Computed values

Compound  Space group  Theory  Remark  Mixing enthalpy with respect to P6̄2m TiCoSi and P6̄2m TiRuSi [meV atom⁻¹]
Ru₂CoTi₃Si₃  #38  DFT (PBEsol)  doubtful: the cell and its end members may not have kept one structure  7.547